Computed values

Calculations on the (11-20) facet of epsilon-Fe2N-type W2C (10.4 Å slab) with DFT (PBEsol) yield a surface energy of 3.66 J/m². Calculations on the (100) facet of orthorhombic Co3Pt3Ni2 [Immm] (5.4 Å slab) with HSE06 hybrid DFT (remark: doubtful: it includes the strain energy of another functional's geometry) yield a surface energy of 1.85 J/m². With r2SCAN meta-GGA, we obtain for the (001) surface of YZr2N3 [I4/mmm] (7.0 Å film) a surface energy of 1.76 J/m². With DFT-LDA, we obtain for the (001) surface of VCoAs [Pnma] (6.8 Å film) (remark: doubtful: it includes the strain energy of another functional's geometry) a surface energy of 2.53 J/m². With PET-OMat-S (machine-learned potential), we obtain for the (110) facet of orthorhombic Lu2ZrO5 [Cmcm] (7.6 Å slab) a surface energy of 0.81 J/m². With DFT (PBEsol), we obtain for the (001) surface of ZrAg4 [Immm] (21.8 Å film) a surface energy of 1.06 J/m². Calculations on the (100) facet of tetragonal Cu3Ge [I4/mmm] (14.7 Å slab) with HSE06 hybrid DFT (remark: doubtful: it includes the strain energy of another functional's geometry) yield a surface energy of 1.22 J/m². Calculations on the (100) surface of AgHg2AlS4 [I-42m] (8.6 Å film) with PET-OMat-S (machine-learned potential) yield a surface energy of 0.28 J/m². Calculations on the (110) surface of orthorhombic PtSi [Pnma] (6.1 Å film) with r2SCAN meta-GGA yield a surface energy of 1.55 J/m². Calculations on the (100) facet of monoclinic FePt [C2/m] (4.3 Å slab) with DFT (PBEsol) yield a surface energy of 2.00 J/m². Calculations on the (10-10) facet of trigonal BaMgAu2Zn2 [P-3m1] (7.8 Å slab) with PET-OMAD-S (machine-learned potential) yield a surface energy of 0.74 J/m². Calculations on the (100) facet of tetragonal BaPdInSn2 [I4mm] (4.8 Å slab) with DFT (PBEsol) yield a surface energy of 0.75 J/m². With DFT (PBEsol), we obtain for the (100) facet of tetragonal TaRuRhGe [I-4m2] (6.0 Å slab) a surface energy of 2.58 J/m². With r²SCAN+D3(BJ)-ATM, we obtain for the (11-20) facet of hexagonal Hf4C2SbAs [P-6m2] (5.1 Å slab) (remark: doubtful: it includes the strain energy of another functional's geometry) a surface energy of 2.23 J/m². Calculations on the (10-11) surface of ZrTi6Sb6 [P6/mmm] (12.9 Å film) with r2SCAN meta-GGA yield a surface energy of 1.14 J/m². Calculations on the (100) facet of tetragonal CaPtAl [P4/nmm] (6.3 Å slab) with HSE06 hybrid DFT (remark: doubtful: it includes the strain energy of another functional's geometry) yield a surface energy of 1.05 J/m².